Simulation summary

| Formula | Symmetry | Case | Theory | Remark | Result |
|---|---|---|---|---|---|
| Fe2PtMnNi4 | P4/mmm | - | DFT-LDA | - | net magnetic moment 1.16 μB per atom |
| Ti2Fe3Al | P4/mmm, No. 123 | ε_[001] = +3%, uniaxial | WC | - | volume 12.4 Å³ per atom |
| Cd4Hg3S2Se5 | R3m, No. 160 | - | r2SCAN meta-GGA | - | density of states within about 0.4 eV of the Fermi level 0.338 states/eV per atom |
| Ti2Ta5 | I4/mmm | -3.6% biaxial strain in the (100) plane | r2SCAN meta-GGA | - | lattice constant c 21.95 Å; density 13.54 g/cm³; mean distance to the nearest neighbour 2.832 Å; shortest distance from Ti to its first shell of neighbours 2.805 Å; longest distance from Ti to its first shell of neighbours 3.501 Å; strain normal to the (100) plane 5.639 % |
| Ni3CuAl2 | P3m1 | - | EAM (force field) | doubtful: it relaxed to a cell whose proportions differ from the given one's by over 8% | bulk modulus 65 GPa |
| GaSb3S3Te3 | Pm | - | r2SCAN+D3(BJ) | - | mean distance from the Ga site to its 6 nearest neighbours 2.843 Å |
| cubic PbVO3 | Pm-3m, No. 221 | lattice fixed to that of BaVO3 | LDA+U | - | density of states within about 0.2 eV of the Fermi level 0.322 states/eV per atom; spin polarisation near the Fermi level 100 %; largest spin moment on one atom 1.164 μB |
| Cd3Mg2Te5 | R3m, No. 160 | (0001) biaxial strain, ε = +1.6% | r2SCAN meta-GGA | - | mean electron effective mass 0.13 electron masses |
| Hg5Se4Te | P3m1 | -1% uniaxial strain along [0001] | BEEF-vdW | - | energy relative to the unstrained cell 0.497 meV/atom; uniaxial stress, positive in tension -0.475 GPa |
| MnRu5Sn6 | C2/m, No. 12 | - | r2SCAN meta-GGA | - | formation energy -0.09 eV per atom |
| Pb2MgSe3 | Immm | +1% biaxial strain in the (001) plane | r2SCAN meta-GGA | - | mean electron effective mass 0.22 electron masses |
| CrAsS2 | C2/m | - | DFT (PBEsol) | doubtful: it relaxed to a cell whose proportions differ from the given one's by over 8% | net magnetic moment 0.00 μB per atom |
| Pd5Ag2As | I4/mmm, No. 139 | (110) biaxial strain, ε = -0.75% | DFT (PBEsol) | - | density of states within about 0.2 eV of the Fermi level 0.489 states/eV per atom; energy relative to the unstrained cell 0.703 meV/atom; mean in-plane stress, positive in tension -0.919 GPa |
| C14H12N2Se4 | P-1 | - | HSEsol | - | density of states within about 0.4 eV of the Fermi level 0.064 states/eV per atom |
| Pb3Te2Br2 | C2/m, No. 12 | (001) biaxial strain, ε = +0.75% | r2SCAN meta-GGA | - | median energy of the optical transitions 3.337 eV; energy relative to the unstrained cell 0.608 meV/atom; mean in-plane stress, positive in tension 0.373 GPa |
| Mn6Fe3Co2Ni | Cc, No. 9 | - | r2SCAN meta-GGA | - | volume 10.1 Å³ per atom |